Calculated properties

ZnAuPd2 (P4/mmm, #123) by PET-MAD-S 1.6 (machine-learned potential) → heat of formation -0.38 eV per atom
Ba2H2O2BrCl (P3m1), 1 + 1 superlattice by DFT-PBEsol → calculated E_gap 4.47 eV
A15 AuTa3 by SCAN → mean density of states in a window of roughly ±0.4 eV centred on EF 1.091 states/eV per atom
Ni2YSiGe (Pma2, #28), (2,2) superlattice by DFT-HSE06 → calculated E_gap 0.00 eV